r2SCAN meta-GGA run on ZnRuSbO6 in P42nm, no. 102 finished: basal-plane hole effective mass = 5.9 mₑ, hole effective mass along [001] = 10 mₑ
r²SCAN+U run on CePaMoO6 in P-31c finished: basal-plane hole effective mass = 13 mₑ, hole effective mass along [001] = 3.9 mₑ
r2SCAN meta-GGA run on Ac2(CN2)Se2 in C2/m, no. 12 finished: hole mass 2° off the bc-plane normal = 0.63 mₑ, mh* along b = 1.5 mₑ, mh* (2° from c) = 5.2 mₑ
r²SCAN+U run on K2Cu3CoF12 in P-1, no. 2 finished: hole effective mass at 3° from the b axis = 0.40 mₑ, hole mass 14° off the bc-plane normal = 7.4 mₑ
r2SCAN meta-GGA run on Y6AgSi2S14 in P1, no. 1 finished: hole effective mass at 22° from the normal to the ab plane = 2.3 mₑ, hole mass mh at 8 degrees from [1−10] = 3.5 mₑ, hole mass mh at 30 degrees from [11−1] = 14 mₑ
r2SCAN meta-GGA run on AlAmTeO6 in P-31c, no. 163 finished: basal-plane hole effective mass = 9.7 mₑ, hole effective mass along [001] = 5.3 mₑ
r²SCAN+U run on iron(II) titanate (FeTiO3) in Cmcm, no. 63 finished: hole effective mass along [001] = 17 mₑ, mh* along a = 17 mₑ
r2SCAN meta-GGA run on NdAgP4O12 in P21/c, no. 14 finished: hole effective mass along [001] = 33 mₑ
r²SCAN+rVV10 run on Rb2K2CdAs2 in R-3m, no. 166 finished: basal-plane hole effective mass = 2.1 mₑ, hole effective mass along [001] = 3.8 mₑ
r²SCAN+U run on LiFeInF6 in P42nm finished: hole effective mass along [001] = 37 mₑ
r²SCAN+rVV10 run on C20H18O in P-1, no. 2 finished: hole mass mh at 7 degrees from [10−1] = 4.5 mₑ, hole mass mh at 16 degrees from [101] = 7.1 mₑ, hole mass 6° off the (010) normal = 27 mₑ
r²SCAN+rVV10 run on C12H17N3O7 in P-1, no. 2 finished: mh* (3° from c) = 18 mₑ
r²SCAN+rVV10 run on KPbCuCl6 in C2 finished: mh* along b = 8.8 mₑ, hole mass mh at 18 degrees from [101] = 20 mₑ, hole mass mh at 21 degrees from [10−1] = 47 mₑ
r²SCAN+rVV10 run on Rb2La2TiS6 in C2/m, no. 12 finished: mh* along b = 1.2 mₑ, mh* along a = 2.3 mₑ, hole effective mass perpendicular to the ab plane = 14 mₑ
r²SCAN+rVV10 run on KVOCl4 in C2, no. 5 finished: mh* (2° from c) = 1.6 mₑ, hole mass 2° off the bc-plane normal = 7.7 mₑ, mh* along b = 36 mₑ
r²SCAN+rVV10 run on C14H11ClN2O4S in P21, no. 4 finished: hole effective mass at 3° from the normal to the ab plane = 5.2 mₑ, mh* along b = 6.0 mₑ, hole effective mass at 3° from the a axis = 31 mₑ